formula	system	functional	remark	reaction energy ΔE of passivation by atom exchange with Br2 molecules, for a Fermi level in the middle of the Si0.75Ge0.25 band gap (ΔE < 0 if exothermic) [eV]	passivation reaction energy (negative if exothermic) from HBr, releasing 1/2 H2 (Fermi level at mid-gap of Si0.75Ge0.25) [eV]
Si dangling bond (backed by two Ge and one Si) with added Br near the interface of HfO2/SiO2 on Si0.75Ge0.25(001) strained to Si	Si0.75Ge0.25 side of interface 4, the lower (001) face of Si0.75Ge0.25 against SiO2, 0.6 Å in	r2SCAN	one site in one model; the site was built around H, so may be tight; a lower structure may be missing; not checked against measurements	-1.27	-0.74